Simulation summary

G₀W₀@r2SCAN (with r2SCAN's spin-orbit coupling added) run on Mg2ZnS3 (#43) finished: calculated G0W0+SOC direct band gap = 4.83 eV, calculated difference between the direct and fundamental band gaps (G0W0+SOC) = 0.00 eV
G₀W₀@r2SCAN (with r2SCAN's spin-orbit coupling added) run on BaZn2O3 (#36) finished: calculated G0W0+SOC direct band gap = 4.01 eV, calculated difference between the direct and fundamental band gaps (G0W0+SOC) = 0.00 eV
G₀W₀@r2SCAN run on anhydrite (calcium sulfate) (#63) finished: calculated G0W0+SOC direct band gap = 10.33 eV, calculated difference between the direct and fundamental band gaps (G0W0+SOC) = 0.54 eV
G₀W₀@r2SCAN run on C40 CrSi2 (P6222) finished: calculated G0W0+SOC direct band gap = 0.75 eV, calculated difference between the direct and fundamental band gaps (G0W0+SOC) = 0.22 eV
G₀W₀@r2SCAN (with r2SCAN's spin-orbit coupling added) run on ZnHfN2 (#156) finished: calculated G0W0+SOC direct band gap = 3.67 eV, calculated difference between the direct and fundamental band gaps (G0W0+SOC) = 0.35 eV
G₀W₀@r2SCAN run on Ca3SiO (#62) finished: calculated G0W0+SOC direct band gap = 0.84 eV, calculated difference between the direct and fundamental band gaps (G0W0+SOC) = 0.00 eV
G₀W₀@r2SCAN (with r2SCAN's spin-orbit coupling added) run on InSiTe3 (P-31m) finished: calculated G0W0+SOC direct band gap = 1.32 eV, calculated difference between the direct and fundamental band gaps (G0W0+SOC) = 0.38 eV
G₀W₀@r2SCAN (with r2SCAN's spin-orbit coupling added) run on Ag2HgGeTeS3 (#8) finished: calculated G0W0+SOC direct band gap = 0.89 eV, calculated difference between the direct and fundamental band gaps (G0W0+SOC) = 0.06 eV
G₀W₀@r2SCAN run on lithium titanium silicate (#129) finished: calculated G0W0+SOC direct band gap = 6.80 eV, calculated difference between the direct and fundamental band gaps (G0W0+SOC) = 0.36 eV
G₀W₀@r2SCAN (with r2SCAN's spin-orbit coupling added) run on BeCdGe2P4 (#82) finished: calculated G0W0+SOC direct band gap = 2.08 eV, calculated difference between the direct and fundamental band gaps (G0W0+SOC) = 0.31 eV
G₀W₀@r2SCAN (with r2SCAN's spin-orbit coupling added) run on hafnium triselenide (#11) finished: calculated G0W0+SOC direct band gap = 1.51 eV, calculated difference between the direct and fundamental band gaps (G0W0+SOC) = 0.41 eV
G₀W₀@r2SCAN (with r2SCAN's spin-orbit coupling added) run on K2Cd(SeO4)2·2H2O (#2) finished: calculated G0W0+SOC direct band gap = 6.77 eV, calculated difference between the direct and fundamental band gaps (G0W0+SOC) = 0.15 eV
G₀W₀@r2SCAN (with r2SCAN's spin-orbit coupling added) run on barium thiosilicate (#62) finished: calculated G0W0+SOC direct band gap = 4.90 eV, calculated difference between the direct and fundamental band gaps (G0W0+SOC) = 0.00 eV
G₀W₀@r2SCAN (with r2SCAN's spin-orbit coupling added) run on Mg2NbN3 (C2/m) finished: calculated G0W0+SOC direct band gap = 2.20 eV, calculated difference between the direct and fundamental band gaps (G0W0+SOC) = 0.38 eV
G₀W₀@r2SCAN (with r2SCAN's spin-orbit coupling added) run on LiCaAs (#62) finished: calculated G0W0+SOC direct band gap = 2.36 eV, calculated difference between the direct and fundamental band gaps (G0W0+SOC) = 0.02 eV
G₀W₀@r2SCAN (with r2SCAN's spin-orbit coupling added) run on Pb2MgO5 (#63) finished: calculated G0W0+SOC direct band gap = 1.88 eV, calculated difference between the direct and fundamental band gaps (G0W0+SOC) = 0.32 eV
G₀W₀@r2SCAN (with r2SCAN's spin-orbit coupling added) run on Bi2SeS2 (#62) finished: calculated G0W0+SOC direct band gap = 1.25 eV, calculated difference between the direct and fundamental band gaps (G0W0+SOC) = 0.00 eV
G₀W₀@r2SCAN (with r2SCAN's spin-orbit coupling added) run on KBiClF3 (Pbca) finished: calculated G0W0+SOC direct band gap = 6.79 eV, calculated difference between the direct and fundamental band gaps (G0W0+SOC) = 0.12 eV
G₀W₀@r2SCAN run on rock-salt magnesium sulfide (#225) finished: calculated G0W0+SOC direct band gap = 5.72 eV, calculated difference between the direct and fundamental band gaps (G0W0+SOC) = 0.94 eV
G₀W₀@r2SCAN (with r2SCAN's spin-orbit coupling added) run on LiBiMgO4 (Imma) finished: calculated G0W0+SOC direct band gap = 2.84 eV, calculated difference between the direct and fundamental band gaps (G0W0+SOC) = 0.00 eV
G₀W₀@r2SCAN (with r2SCAN's spin-orbit coupling added) run on defect chalcopyrite mercury indium selenide finished: calculated G0W0+SOC direct band gap = 1.51 eV, calculated difference between the direct and fundamental band gaps (G0W0+SOC) = 0.00 eV
G₀W₀@r2SCAN (with r2SCAN's spin-orbit coupling added) run on Cs4Ge3I10 (#139) finished: calculated G0W0+SOC direct band gap = 1.07 eV, calculated difference between the direct and fundamental band gaps (G0W0+SOC) = 0.00 eV
G₀W₀@r2SCAN (with r2SCAN's spin-orbit coupling added) run on Pb3TiO6 (#36) finished: calculated G0W0+SOC direct band gap = 2.40 eV, calculated difference between the direct and fundamental band gaps (G0W0+SOC) = 0.21 eV
G₀W₀@r2SCAN (with r2SCAN's spin-orbit coupling added) run on monoclinic strontium zinc tungstate finished: calculated G0W0+SOC direct band gap = 4.99 eV, calculated difference between the direct and fundamental band gaps (G0W0+SOC) = 0.04 eV